* ScHf5C6 (space group #12): DFT-HSE06 mean density of states in a window of roughly ±0.4 eV centred on EF 0.197 states/eV per atom
* NbW4AlN6 (space group #156), neutral missing nitrogen atom (site 2 of 6), 48-atom cell: HISS mean density of states in a window of roughly ±0.4 eV centred on EF 0.396 states/eV per atom
* MgHf12Al3 (space group P4/mmm): TM mean density of states in a window of roughly ±0.4 eV centred on EF 0.828 states/eV per atom
* Hf4TaSe10 (space group P-3m1), Bi substituting for Hf (site 1 of 2), 6.25% Bi: HSE06+D3(BJ) mean density of states in a window of roughly ±0.4 eV centred on EF 0.147 states/eV per atom
* Ba3In2Sn3 (space group #11), aluminum incorporated on the tin sublattice (9-fold site), 1 in 12: DFT-r2SCAN mean density of states in a window of roughly ±0.4 eV centred on EF 0.362 states/eV per atom
* Y3Ru2Al9 (space group #71), neutral aluminum-on-yttrium antisite (17-fold site), 28-atom cell: DFT-r2SCAN (remark: doubtful: the average over energy may be far from the value at the Fermi level itself, and can even change the other way) mean density of states in a window of roughly ±0.4 eV centred on EF 0.371 states/eV per atom
* Sc3Rh2PdGa3 (space group #157), neutral scandium-on-gallium antisite, 27-atom cell: DFT-HSE06 mean density of states in a window of roughly ±0.4 eV centred on EF 0.497 states/eV per atom
* AuCu14Al (space group Amm2): AM05 mean density of states in a window of roughly ±0.4 eV centred on EF 0.303 states/eV per atom
* Ti7VC4 (space group #160), zirconium incorporated on the titanium sublattice (site 2 of 3), 7.14% Zr: WC mean density of states in a window of roughly ±0.4 eV centred on EF 0.639 states/eV per atom
* Ca2Au3Zn4Al (space group #115): r2SCAN+SOC mean density of states in a window of roughly ±0.4 eV centred on EF 0.390 states/eV per atom
* Zr2PbO2 (space group I4/mmm), Hf substituting for Zr, 10% Hf: DFT-r2SCAN mean density of states in a window of roughly ±0.4 eV centred on EF 0.418 states/eV per atom
* Cu3NiTe4 (space group P-43m), Bi substituting for Te, 1 in 16: DFT-r2SCAN mean density of states in a window of roughly ±0.4 eV centred on EF 0.697 states/eV per atom
* MgRh3In2 (space group #123), lead incorporated on the indium sublattice, 1 in 8: OFR2 (remark: doubtful: the average over energy may be far from the value at the Fermi level itself, and can even change the other way) mean density of states in a window of roughly ±0.4 eV centred on EF 0.309 states/eV per atom
* Pt2InS3 (space group #164), cadmium incorporated on the indium sublattice, 25% Cd: HSEsol mean density of states in a window of roughly ±0.4 eV centred on EF 0.163 states/eV per atom
* Nb2Se3Te (space group #187), chlorine incorporated on the tellurium sublattice, 1 in 6: EV93 mean density of states in a window of roughly ±0.4 eV centred on EF 0.742 states/eV per atom
* Pd5InGe (space group #123), lithium incorporated on the palladium sublattice (12-fold site), 1 in 20: rev-vdW-DF2 mean density of states in a window of roughly ±0.4 eV centred on EF 0.310 states/eV per atom